DFT results

Calculations on tetragonal P42/nmc ZrO2 (clamped to the polar phase's (111) plane at -3% biaxial strain, in its own lowest orientation) with DFT-LDA (remark: not checked against measurements; the tetragonal cell is distorted, and is tetragonal only on average) yield a shortest lattice parameter of the pseudocubic cell of 5.022 Å, an intermediate pseudocubic lattice parameter of 5.046 Å and a longest edge of the pseudocubic cell of 5.118 Å.